compound  method  remark  200 °C forward rate constant, log10(k/s⁻¹)  300 °C forward rate constant, log10(k/s⁻¹)  400 °C forward rate constant, log10(k/s⁻¹)  base-10 logarithm of the per-site reverse rate constant in s⁻¹ at 300 °C and unit coverages
reaction TiCpCl* → TiCl* + (Cp)* on Al-terminated Al3Ti(110)  harmonic transition-state theory on optB88-vdW//rev-vdW-DF2  the same calculation in rev-vdW-DF2 missed its lab check on barriers; only an estimate, as no saddle converged  -3.4  -0.5  1.5  8.5
the reaction SiH2Cl* → SiH2* + Cl* on Si-terminated NbSi2(10-12)  harmonic transition-state theory on optB88-vdW//rev-vdW-DF2  the same calculation in rev-vdW-DF2 missed its lab check on barriers  11.0  11.3  11.5  6.6